Computed values

DFT (PBEsol) predicts that the (010) surface of Ni5Si [Cmmm] (15.3 Å film) has a surface energy of 2.64 J/m².
r2SCAN+SOC gives the (100) face of Pt₅W [Cmmm, #65] (7.8 Å thick) (remark: doubtful: it includes the strain energy of another functional's geometry) a surface energy of 2.26 J/m².
DFT (r2SCAN) gives the (100) face of Ag₂HgSe₄Si [I4̄2m, #121] (8.8 Å thick) a surface energy of 0.48 J/m².
DFT (PBEsol) predicts that the (110) surface of Ir8In [I4/mmm] (11.6 Å film) has a surface energy of 3.32 J/m².